DFT results

| compound | space group | theory | result |
|---|---|---|---|
| ZnCdTe2 | R3m, No. 160 | r2SCAN+rVV10 | Bader volume averaged over Cd sites 23.8 Å3; Bader volume averaged over Zn sites 17.6 Å3; Bader volume averaged over Te sites 41.9 Å3 |
| AlZnHf | P-6m2, No. 187 | r2SCAN | Bader volume averaged over Hf sites 16.1 Å3; Bader volume averaged over Zn sites 20.5 Å3; Bader volume averaged over Al sites 14.1 Å3 |
| In2SrAs | Amm2, No. 38 | r2SCAN+rVV10 | Bader volume averaged over Sr sites 19.9 Å3; Bader volume averaged over In sites 29.5 Å3; Bader volume averaged over As sites 32.7 Å3 |
| GaIrNiHf | F-43m, No. 216 | r2SCAN | Bader volume averaged over Hf sites 12.1 Å3; Bader volume averaged over Ni sites 13.1 Å3; Bader volume averaged over Ir sites 21.6 Å3; Bader volume averaged over Ga sites 12.7 Å3 |
| YAlIrO6 | P-31c | r2SCAN | Bader volume averaged over Y sites 12.8 Å3; Bader volume averaged over Al sites 3.1 Å3; Bader volume averaged over Ir sites 10.5 Å3; Bader volume averaged over O sites 13.2 Å3 |
| Ti3Mn3Te2O16 | Cm, No. 8 | r2SCAN+U | Bader volume averaged over Mn sites 9.0 Å3; Bader volume averaged over Ti sites 7.0 Å3; Bader volume averaged over Te sites 8.6 Å3; Bader volume averaged over O sites 14.1 Å3 |
| Bi6Sn2Ca5 | Pbam, No. 55 | r2SCAN+rVV10 | Bader volume averaged over Ca sites 15.8 Å3; Bader volume averaged over Sn sites 31.2 Å3; Bader volume averaged over Bi sites 46.2 Å3 |
| NpInCsSe3 | P21/m, No. 11 | r2SCAN+rVV10 | Bader volume averaged over Cs sites 38.4 Å3; Bader volume averaged over In sites 24.1 Å3; Bader volume averaged over Np sites 21.3 Å3; Bader volume averaged over Se sites 37.9 Å3 |
| Sc4Pt3In | P4/mmm | r2SCAN | Bader volume averaged over Sc sites 10.7 Å3; Bader volume averaged over Pt sites 27.5 Å3; Bader volume averaged over In sites 24.7 Å3 |
| Mg3Cr4P6O24 | P-1, No. 2 | r2SCAN+U | Bader volume averaged over Mg sites 5.0 Å3; Bader volume averaged over Cr sites 7.8 Å3; Bader volume averaged over P sites 2.7 Å3; Bader volume averaged over O sites 13.9 Å3 |
| Pd3PtCu6 | P21/m | r2SCAN | Bader volume averaged over Pd sites 15.5 Å3; Bader volume averaged over Pt sites 17.4 Å3; Bader volume averaged over Cu sites 10.9 Å3 |
| L12 TaRh3 | Pm-3m | r2SCAN | Bader volume averaged over Ta sites 12.1 Å3; Bader volume averaged over Rh sites 15.2 Å3 |
| ZrCuAl2 | P4/mmm | r2SCAN | Bader volume averaged over Zr sites 15.4 Å3; Bader volume averaged over Cu sites 17.6 Å3; Bader volume averaged over Al sites 16.0 Å3 |
| GaPaCl5 | C2/c | r2SCAN+rVV10 | Bader volume averaged over Ga sites 25.9 Å3; Bader volume averaged over Pa sites 19.8 Å3; Bader volume averaged over Cl sites 33.9 Å3 |
| Mn2Sb3O6Cl | P2/c, No. 13 | r2SCAN+U+rVV10 | Bader volume averaged over Mn sites 10.6 Å3; Bader volume averaged over Sb sites 22.5 Å3; Bader volume averaged over O sites 14.0 Å3; Bader volume averaged over Cl sites 26.9 Å3 |
| S | P3121, No. 152 | r2SCAN+rVV10 | Bader volume averaged over S sites 24.8 Å3 |
| SnInNi | F-43m, No. 216 | r2SCAN | Bader volume averaged over Ni sites 15.5 Å3; Bader volume averaged over In sites 20.0 Å3; Bader volume averaged over Sn sites 23.1 Å3 |
| Sn2Sc6CO | Fm-3m, No. 225 | r2SCAN | Bader volume averaged over Sc sites 11.9 Å3; Bader volume averaged over Sn sites 39.0 Å3; Bader volume averaged over C sites 17.0 Å3; Bader volume averaged over O sites 12.8 Å3 |
| AgZrMg4 | P4/mmm, No. 123 | r2SCAN | Bader volume averaged over Mg sites 11.3 Å3; Bader volume averaged over Zr sites 41.4 Å3; Bader volume averaged over Ag sites 37.5 Å3 |
| C15H13N3O5 | P-1 | r2SCAN+rVV10 | Bader volume averaged over C sites 9.3 Å3; Bader volume averaged over H sites 5.2 Å3; Bader volume averaged over O sites 15.8 Å3; Bader volume averaged over N sites 11.2 Å3 |
| Ir3LaSi2 | P6/mmm, No. 191 | r2SCAN | Bader volume averaged over La sites 19.5 Å3; Bader volume averaged over Ir sites 20.4 Å3; Bader volume averaged over Si sites 10.1 Å3 |
| SnInAgZr | Pmmm, No. 47 | r2SCAN | Bader volume averaged over Zr sites 16.5 Å3; Bader volume averaged over Ag sites 20.9 Å3; Bader volume averaged over In sites 21.9 Å3; Bader volume averaged over Sn sites 24.7 Å3 |
| ZnP4 | P41212, No. 92 | r2SCAN | Bader volume averaged over Zn sites 12.9 Å3; Bader volume averaged over P sites 19.7 Å3 |
| Rh6CaSiAs3 | P-6m2, No. 187 | r2SCAN | Bader volume averaged over Ca sites 12.3 Å3; Bader volume averaged over Rh sites 16.1 Å3; Bader volume averaged over Si sites 9.5 Å3; Bader volume averaged over As sites 16.2 Å3 |